First-principles data

ωB97M-V/SMD//B3LYP-D4 run on HF attack on an Al(OH)₂(H₂O)-AsH₂ cluster representing AlAs with Al–As bond rupture in aqueous medium, 1 M etchant, 3 more waters treated explicitly, bond from the metal to the incoming group forms first (remark: this method missed its lab check; includes the metal's uptake of water; the metal may hold too few waters) finished: ΔG of the product complex vs. separated reactants (25 °C) = -113.5 kJ/mol
ωB97M-V/C-PCM//B3LYP-D4 run on aqueous cleavage of the B-N bond of B(NH₂)(OH)-NHB(NH₂)₂ (a cluster model of boron nitride) by water, assisted by H₃PO₄, 1 M etchant, 3 more waters treated explicitly, associative channel (remark: this method missed its lab check) finished: ΔG of the product complex vs. separated reactants (25 °C) = -45.4 kJ/mol